{"compound": "GdPt2Ge2", "space_group": "P4/nmm", "method": "DFT-r2SCAN", "gravimetric N2 uptake in the first step [%]": 2.0}